DFT results

We ran HISS on an O vacancy near the interface of amorphous Al2O3 on amorphous SiO2 (4.5 Å into the amorphous SiO2 from interface 2, at a site bonded to 2 Si) (remark: one site in one model; not converged with the cell's size; the same calculation in HSE06 missed its lab check) and found that its effective correlation energy U (charge +1) is -0.07 eV. We ran TASK on a Ge dangling bond (backed by two Si and one Ge) near the interface of SiO2 on relaxed Si0.5Ge0.5(001) (1.4 Å into the Si0.5Ge0.5 from interface 1) (remark: one site in one model; the same calculation in HSE06 failed its lab check on Si and SiC) and found that its effective correlation energy U (charge 0) is 0.75 eV. We ran HISS on N occupying the oxygen site in a-Ga2O3 (site: O, original bonds: O–Ga 1.82 Å, O–Ga 1.84 Å, O–Ga 1.89 Å) (remark: a learned potential made the glass; not checked against measurements, and a related check on crystals missed; a single hole may be bound too weakly; one site in one model) and found that its effective correlation energy U is -0.16 eV. When O_i defect in amorphous In-Ga-Zn oxide, cation ratio In:Ga:Zn = 1:2:1 (at a site where it rests at charge 0 as a peroxide ion, with O bonded to Ga at 1.93 Å, Zn at 2.11 Å, and O bonded to Ga at 1.93 Å, In at 2.23 Å) is calculated with HSE (remark: a learned potential made the glass; not checked against measurements, and a related check on crystals missed; a single hole may be bound too weakly; one site in one model), the effective correlation energy U is -0.27 eV. When an O vacancy near the interface between monoclinic HfO2(001) and amorphous SiO2, HfO2 on top (0.2 Å into the monoclinic HfO2 from interface 1, at a site bonded to 2 Hf + 1 Si) is calculated with r²SCAN (remark: one site in one model; a lower electronic state wasn't relaxed; the same calculation in HSE06 missed its lab check), the effective correlation energy U (charge -1) is 0.32 eV. We ran TASK on the carbon interstitial (C_i) in the vicinity of the SiO2–4H-SiC(11-20) interface (in SiO2 (amorphous), d = 0.9 Å from interface 1, bonded neighbours 1 C + 2 Si and 1 C + 2 Si in charge states +2 and -2, respectively) (remark: one site in one model; includes a wider rearrangement of the stack; the defect moves or rebonds away from this site; the same calculation in HSE06 missed its lab check) and found that its effective correlation energy U (charge 0) is 1.71 eV. We ran HISS on O_i defect in amorphous In-Ga-Zn oxide, cation ratio In:Ga:Zn = 3:1:2 (site geometry at q = 0: peroxide, O(1)–Ga 1.92 Å, O(1)–Zn 1.98 Å, O(2)–Ga 2.02, 2.09 Å) (remark: a learned potential made the glass; not checked against measurements, and a related check on crystals missed; a single hole may be bound too weakly; one site in one model) and found that its effective correlation energy U is -2.07 eV. When interstitial O in amorphous InGaZnO4 of low density (4.75 g/cm³) (at a site where it rests at charge 0 as a peroxide ion, with O bonded to Zn at 1.95 Å, In at 2.15 Å, and O bonded to Zn at 2.12 Å, In at 2.29 Å, In at 2.31 Å) is calculated with r²SCAN (remark: a learned potential made the glass; not checked against measurements, and a related check on crystals missed; a single hole may be bound too weakly; one site in one model), the effective correlation energy U is -0.23 eV.